Calculated properties

With SevenNet-0 (machine-learned potential), we obtain for MnFe2 (P-3m1) (ε_biax = +1.5% in the (10-10) plane) a cell volume per atom of 11.4 A^3/atom. Calculations on Ta6Cr3Co3C2 (Imm2) with DFT-PBE yield a cell volume per atom of 13.2 A^3/atom. Calculations on GaB2N2As (Cm) (ε_biax = +2.4% in the (001) plane) with DFT (LDA) yield a cell volume per atom of 10.1 A^3/atom. Calculations on SrLa2FeO6 (R-3) with PET-OMat-S (machine-learned potential) yield a cell volume per atom of 14.9 A^3/atom.